PET-OMat-S (machine-learned potential) run on MnFe3Pd2Ni2 (P4mm, no. 99) finished: modulus of rigidity (Hill average) = 72.34 GPa, Hill-averaged Young's modulus = 178.2 GPa, elastic tensor component C11 = 224.6 GPa, elastic tensor component C12 = 12.77 GPa, elastic tensor component C13 = 86.06 GPa, elastic tensor component C33 = 182.7 GPa
GFN1-xTB (tight binding) run on zinc-blende SiGe (F-43m, no. 216) finished: modulus of rigidity (Hill average) = 39.19 GPa, Hill-averaged Young's modulus = 100.4 GPa, elastic tensor component C11 = 114.5 GPa, elastic tensor component C12 = 57.31 GPa, elastic tensor component C44 = 48.42 GPa
SevenNet-0 (machine-learned potential) run on Zn3SeTe2 (P3m1, no. 156) finished: modulus of rigidity (Hill average) = 16.71 GPa, Hill-averaged Young's modulus = 44.68 GPa, elastic tensor component C11 = 68.29 GPa, elastic tensor component C12 = 37.27 GPa, elastic tensor component C13 = 30.10 GPa, elastic tensor component C33 = 80.33 GPa
rigid-ion Morse (force field) run on Mg2TiGeO6 (R3, no. 146) finished: modulus of rigidity (Hill average) = 84.62 GPa, Hill-averaged Young's modulus = 218.7 GPa, elastic tensor component C11 = 349.6 GPa, elastic tensor component C12 = 136.4 GPa, elastic tensor component C13 = 85.54 GPa, elastic tensor component C33 = 284.1 GPa